With transition-state theory on HSE06-D3(BJ)//r2SCAN+rVV10 with a ωB97M-V cluster correction, we obtain for the etch step (*Ge)GeCl3 → *GeCl + GeCl2(g) (GeCl2 leaving; once the site has reacted with 2 HCl) on chlorine-passivated Si₀.₅Ge₀.₅(100)-2×1 surface with a single Cl bonded to every dimer atom (reacting Ge with initial Ge–Cl 2.15, 2.15, 2.16 Å and Ge–Ge 2.49 Å, 2.15 Å and 2.49 Å bonds cleaved, 1.22 nm² supercell) (remark: r2SCAN+rVV10 missed its lab check on barriers; includes the strain of a crowded layer; one random arrangement of the alloy) a log10(k/s⁻¹) for barrier crossing at 25 °C of -4.1, a log10(k/s⁻¹) for barrier crossing at 250 °C of 3.4 and a log10(k/s⁻¹) for barrier crossing at 600 °C of 7.4.